Simulation summary

dried amorphous SiO2, with strained, exposed Si and 1.4 free OH per nm², surface Si atom (bonded to 3 O, and to N of the adsorbate; 1.5 Å below the adsorbate-free surface's top heavy atom) beside reacted Zr(NEtMe)4 (split into C9H24N3Zr (on O and Si) and C3H8N (on Si)), coverage 0.69 per nm² by HSE06 ΔSCF on r2SCAN+rVV10 geometries (remark: its lab check passed, but had no case like this; one small patch, and a learned potential made the glass; the surface is metastable, as it has a lower form; other products may be lower) => Si 2p3/2 core ionization energy (relative to the vacuum level of the surface with no adsorbate, calibrated using one experimental peak) 108.87 eV, Si 2p3/2 binding energy shift relative to the substrate peak 0.02 eV